Calculated properties

Calculations on Al2NbHf3C2 (P3m1) with PBEsol+DMFT yield a largest screened d-shell local moment in the paramagnetic phase of 0.070 μ_B, a highest instantaneous on-site magnetic moment of the d electrons of 1.699 μ_B and a quasiparticle mass enhancement of 1.024.
Calculations on molybdenum mononitride (I4/mmm) (in the unit cell of CrN) with PBEsol+DMFT yield a largest screened d-shell local moment in the paramagnetic phase of 0.145 μ_B, a highest instantaneous on-site magnetic moment of the d electrons of 1.656 μ_B and a quasiparticle mass enhancement of 1.151.
Calculations on GaCu2AgS4 (I-42m) with PBEsol+DMFT yield a largest screened d-shell local moment in the paramagnetic phase of 0.028 μ_B, a highest instantaneous on-site magnetic moment of the d electrons of 0.454 μ_B and a quasiparticle mass enhancement of 1.013.
Calculations on Pd2Au (Immm) with PBEsol+DMFT yield a largest screened d-shell local moment in the paramagnetic phase of 0.100 μ_B, a highest instantaneous on-site magnetic moment of the d electrons of 0.673 μ_B and a quasiparticle mass enhancement of 1.165.
With PBEsol+DMFT, we obtain for L12 PtFe3 a largest screened d-shell local moment in the paramagnetic phase of 2.273 μ_B and a highest instantaneous on-site magnetic moment of the d electrons of 2.644 μ_B.
Calculations on NbZrSe4 (P2/m) with PBEsol+DMFT yield a largest screened d-shell local moment in the paramagnetic phase of 0.213 μ_B, a highest instantaneous on-site magnetic moment of the d electrons of 1.706 μ_B and a quasiparticle mass enhancement of 1.113.
Calculations on FeLaBa2O6 (Fm-3m) with PBEsol+DMFT (remark: not the ground state) yield a largest screened d-shell local moment in the paramagnetic phase of 2.937 μ_B and a highest instantaneous on-site magnetic moment of the d electrons of 3.193 μ_B.
With PBEsol+DMFT, we obtain for ZnRh (Pm-3m) a largest screened d-shell local moment in the paramagnetic phase of 0.082 μ_B, a highest instantaneous on-site magnetic moment of the d electrons of 1.079 μ_B and a quasiparticle mass enhancement of 1.176.
With PBEsol+DMFT, we obtain for MnCd2Se3 (P6_3mc) (in the unit cell of Cd2MnS3) a largest screened d-shell local moment in the paramagnetic phase of 4.777 μ_B and a highest instantaneous on-site magnetic moment of the d electrons of 4.801 μ_B.
Calculations on Bi2NiIn2Ag (F222) with PBEsol+DMFT yield a largest screened d-shell local moment in the paramagnetic phase of 0.081 μ_B, a highest instantaneous on-site magnetic moment of the d electrons of 0.975 μ_B and a quasiparticle mass enhancement of 1.174.
With PBEsol+DMFT, we obtain for GaNiTa (P-6m2) a largest screened d-shell local moment in the paramagnetic phase of 0.111 μ_B, a highest instantaneous on-site magnetic moment of the d electrons of 1.043 μ_B and a quasiparticle mass enhancement of 1.201.
With PBEsol+DMFT, we obtain for Heusler GaMnCo2 (Fm-3m) (under uniaxial strain of -0.8% in the [110] direction) a largest screened d-shell local moment in the paramagnetic phase of 3.268 μ_B and a highest instantaneous on-site magnetic moment of the d electrons of 3.485 μ_B.